Calculated properties

zinc-blende BeTe (100) deposited on cubic CuBr (100), coincidence cell 2 by r2SCAN+rVV10 with HSE06 band edges (remark: not checked against measurements) → VBM of BeTe relative to CuBr 0.16 eV, CBM of BeTe relative to CuBr 0.36 eV
zinc-blende BeTe (110) deposited on tetragonal CuInS2 (110), coincidence cell 3 by r2SCAN+rVV10 with dielectric-dependent hybrid r2SCAN band edges (remark: this method missed its lab check) → VBM of BeTe relative to CuInS2 0.02 eV, CBM of BeTe relative to CuInS2 1.59 eV
cubic BP (110) deposited on cubic FeSi (110) by r2SCAN+rVV10 with HSE06 band edges → VBM of BP relative to FeSi -0.03 eV, CBM of BP relative to FeSi 0.46 eV
tetragonal NiF2 (100) deposited on hexagonal BeO (11-20) by r2SCAN+rVV10 with HSE06 band edges → VBM of NiF2 relative to BeO 0.01 eV, CBM of NiF2 relative to BeO -3.60 eV
cubic Ge (110) deposited on tetragonal AlInP2 (100) [zincblende (110)] by HSE06 (remark: not checked against measurements) → VBM of Ge relative to AlInP2 1.28 eV, CBM of Ge relative to AlInP2 -0.19 eV
rosiaite-type PbSb2O6 (11-20) deposited on TiO2 (101) (P4_2/mnm) by r2SCAN+rVV10 with HSE06 band edges → VBM of PbSb2O6 relative to TiO2 -0.15 eV, CBM of PbSb2O6 relative to TiO2 -0.31 eV
I-42d MgSiAs2(110) on I-42d AgGaSe2(110) by r2SCAN+rVV10 with HSE06 band edges (remark: not checked against measurements) → VBM of MgSiAs2 relative to AgGaSe2 0.19 eV, CBM of MgSiAs2 relative to AgGaSe2 0.55 eV
R-3c Ga2O3(01-12) on I4/mmm K2HgO2(101) by r2SCAN+rVV10 with HSE06 band edges → VBM of Ga2O3 relative to K2HgO2 0.08 eV, CBM of Ga2O3 relative to K2HgO2 1.42 eV
tetragonal AgAlSe2 (103) deposited on tetragonal AgAlS2 (103) by r2SCAN+rVV10 with HSE06 band edges (remark: not checked against measurements) → VBM of AgAlSe2 relative to AgAlS2 0.60 eV, CBM of AgAlSe2 relative to AgAlS2 -0.28 eV
F-43m CuI(100) on I-42d CdSnP2(100), fit 3 by r2SCAN+rVV10 with HSE06 band edges (remark: not checked against measurements) → VBM of CuI relative to CdSnP2 -0.39 eV, CBM of CuI relative to CdSnP2 0.97 eV
cubic ZnS (110) deposited on cubic AlP (110) by r2SCAN+rVV10 with HSE06 band edges → VBM of ZnS relative to AlP -0.64 eV, CBM of ZnS relative to AlP 0.50 eV
F-43m GaSb(110) on I-42d ZnSnSb2(110) by HSE06 (remark: not checked against measurements) → VBM of GaSb relative to ZnSnSb2 -0.08 eV, CBM of GaSb relative to ZnSnSb2 0.21 eV